Computed values

With r2SCAN meta-GGA, we obtain for HfNi<sub>6</sub>Zn (space group P-6m2) a density of states within about 0.2 eV of the Fermi level of 0.867 states/eV per atom, a spin polarisation near the Fermi level of -54.58 % and a largest spin moment on one atom of 0.172 μB. With DFT (PBEsol), we obtain for SmCsO2 (space group R-3m) (lattice parameters set to RbSmO2 values) a density of states within about 0.2 eV of the Fermi level of 1.530 states/eV per atom, a mean Fermi velocity of 0.572 10⁵ m/s, a spin polarisation near the Fermi level of 100 % and a largest spin moment on one atom of 5.025 μB. Calculations on ordered Zr<sub>0.5</sub>Ti<sub>0.5</sub>Ge<sub>0.5</sub>Si<sub>1.5</sub> (space group C2) with r2SCAN meta-GGA yield a density of states within about 0.2 eV of the Fermi level of 0.337 states/eV per atom. Calculations on Sc<sub>2</sub>CuGe<sub>3</sub> (space group P-6m2) with r2SCAN+D3(BJ)-ATM yield a density of states within about 0.2 eV of the Fermi level of 0.398 states/eV per atom. With WC, we obtain for CuSnSb2 (space group I-42d) (at 4.5 GPa) a density of states within about 0.2 eV of the Fermi level of 0.481 states/eV per atom. Calculations on Pt3Se (space group Cmcm) (at 4 GPa) with r2SCAN meta-GGA yield a density of states within about 0.2 eV of the Fermi level of 0.634 states/eV per atom. Calculations on Ir2Ni2Ge3Si (space group Pm) with DFT-LDA yield a density of states within about 0.2 eV of the Fermi level of 0.273 states/eV per atom. With r2SCAN meta-GGA, we obtain for ScMnGa (space group P4/nmm) a density of states within about 0.2 eV of the Fermi level of 0.614 states/eV per atom, a spin polarisation near the Fermi level of 1.78 % and a largest spin moment on one atom of 3.793 μB. With r2SCAN+rVV10, we obtain for HfSnVS<sub>6</sub> (space group P312) a density of states within about 0.2 eV of the Fermi level of 0.334 states/eV per atom, a spin polarisation near the Fermi level of 95.98 % and a largest spin moment on one atom of 1.167 μB. With HISS, we obtain for B2 CoGa (space group Pm-3m) (uniaxial [001] strain of +1.2%) a density of states within about 0.2 eV of the Fermi level of 0.258 states/eV per atom and a mean Fermi velocity of 3.536 10⁵ m/s. With DFT-LDA, we obtain for Hf<sub>3</sub>Al (space group Pm-3n) a density of states within about 0.2 eV of the Fermi level of 0.985 states/eV per atom. With HSE06 hybrid DFT, we obtain for Al<sub>4</sub>GaN<sub>4</sub>As (space group I-4m2) a density of states within about 0.2 eV of the Fermi level of 0.074 states/eV per atom. Calculations on TiPt<sub>2</sub>Al<sub>4</sub> (space group R-3m) (-0.75% (11-20) biaxial strain) with r2SCAN meta-GGA yield a density of states within about 0.2 eV of the Fermi level of 0.470 states/eV per atom, a spin polarisation near the Fermi level of 61.12 %, a largest spin moment on one atom of 0.724 μB, an energy relative to the unstrained cell of 0.853 meV/atom and a mean in-plane stress, positive in tension of -1.652 GPa. With DFT-LDA, we obtain for L21 FeCo<sub>2</sub>Ga (at 4.5 gigapascals) a density of states within about 0.2 eV of the Fermi level of 0.514 states/eV per atom, a mean Fermi velocity of 3.748 10⁵ m/s, a spin polarisation near the Fermi level of -13.95 % and a largest spin moment on one atom of 2.570 μB. With DFT-LDA, we obtain for Co<sub>3</sub>Pd<sub>5</sub> (space group P4/mmm) (+1.5% (001) biaxial strain) a density of states within about 0.2 eV of the Fermi level of 1.106 states/eV per atom, a spin polarisation near the Fermi level of -71.41 %, a largest spin moment on one atom of 1.946 μB, a magnetocrystalline anisotropy (positive for an easy axis) of -0.085 meV/atom, a magnetocrystalline anisotropy per volume (positive for an easy axis) of -1.055 MJ/m³ and an orbital moment of the most magnetic element of 0.095 μB. With DFT (PBEsol), we obtain for Pb<sub>5</sub>Bi<sub>2</sub>OSe (space group P4/mmm) a density of states within about 0.2 eV of the Fermi level of 0.240 states/eV per atom, a shear modulus (Hill average) of 17.48 GPa, a Young's modulus (Hill average) of 47.14 GPa, an elastic constant C11 of 86.11 GPa, an elastic constant C12 of 30.95 GPa and an elastic constant C13 of 31.98 GPa. With TM, we obtain for NbMo<sub>4</sub> (space group C2/m) a density of states within about 0.2 eV of the Fermi level of 0.527 states/eV per atom. With DFT-LDA, we obtain for Sr<sub>2</sub>Ir<sub>4</sub>CuSb<sub>3</sub> (space group P-4m2) a density of states within about 0.2 eV of the Fermi level of 0.546 states/eV per atom. With OFR2, we obtain for 3R-Ta2CS2 (space group R-3m) a density of states within about 0.2 eV of the Fermi level of 0.279 states/eV per atom. With DFT (PBEsol), we obtain for BaNbB<sub>4</sub> (space group P6/mmm) a density of states within about 0.2 eV of the Fermi level of 0.303 states/eV per atom, a shear modulus (Hill average) of 156.2 GPa, a Young's modulus (Hill average) of 359.6 GPa, an elastic constant C11 of 436.4 GPa, an elastic constant C12 of 64.31 GPa and an elastic constant C13 of 59.17 GPa. With r2SCAN meta-GGA, we obtain for Zr3TaGe2 (space group P-3m1) a density of states within about 0.2 eV of the Fermi level of 0.524 states/eV per atom. With DFT (PBEsol), we obtain for Cu<sub>6</sub>Se (space group R-3m) a density of states within about 0.2 eV of the Fermi level of 0.231 states/eV per atom. Calculations on CaCuFeGe<sub>2</sub> (space group I-4m2) (+2.4% (001) biaxial strain) with optB88-vdW (remark: not the ground state) yield a density of states within about 0.2 eV of the Fermi level of 0.669 states/eV per atom, a spin polarisation near the Fermi level of -29.72 % and a largest spin moment on one atom of 2.010 μB. Calculations on Mn<sub>2</sub>CoSi (space group F-43m) with rev-vdW-DF2+SOC (remark: doubtful) yield a density of states within about 0.2 eV of the Fermi level of 0.798 states/eV per atom, a largest spin moment on one atom of 2.848 μB and a largest orbital moment on one atom, in size of 0.036 μB. With HSE06 hybrid DFT, we obtain for Cu<sub>4</sub>NiSn (space group C2) a density of states within about 0.2 eV of the Fermi level of 0.250 states/eV per atom. Calculations on VRuCoNi (space group Pmmm) with DFT (PBEsol) yield a density of states within about 0.2 eV of the Fermi level of 0.942 states/eV per atom, a mean Fermi velocity of 2.804 10⁵ m/s, a spin polarisation near the Fermi level of 5.40 %, a largest spin moment on one atom of 0.577 μB, a magnetocrystalline anisotropy (positive for an easy axis) of -0.005 meV/atom and a magnetocrystalline anisotropy per volume (positive for an easy axis) of -0.072 MJ/m³. With vdW-DF-C09, we obtain for TiNi<sub>2</sub>Sb (space group Fm-3m) a density of states within about 0.2 eV of the Fermi level of 0.532 states/eV per atom and a mean Fermi velocity of 4.019 10⁵ m/s. Calculations on layered perovskite Sr2MoO4 (space group I4/mmm) with r2SCAN-L yield a density of states within about 0.2 eV of the Fermi level of 0.372 states/eV per atom. With LAK, we obtain for VWFe (space group P4/nmm) (remark: doubtful) a density of states within about 0.2 eV of the Fermi level of 0.409 states/eV per atom, a spin polarisation near the Fermi level of 3.63 % and a largest spin moment on one atom of 2.952 μB. With HSE06 hybrid DFT, we obtain for Zr<sub>2</sub>NbRh<sub>2</sub> (space group Immm) a density of states within about 0.2 eV of the Fermi level of 0.643 states/eV per atom, a shear modulus (Hill average) of 41.95 GPa, a Young's modulus (Hill average) of 116.4 GPa, a Poisson's ratio (Hill average) of 0.388, a longitudinal speed of sound in a polycrystal of 5.168 km/s and a transverse speed of sound in a polycrystal of 2.214 km/s. Calculations on NbS2 (space group R-3m) with optB88-vdW yield a density of states within about 0.2 eV of the Fermi level of 0.646 states/eV per atom and a mean Fermi velocity of 4.113 10⁵ m/s. Calculations on iridium monosilicide (space group Pm-3m) with DFT-LDA yield a density of states within about 0.2 eV of the Fermi level of 1.142 states/eV per atom and a mean Fermi velocity of 3.250 10⁵ m/s.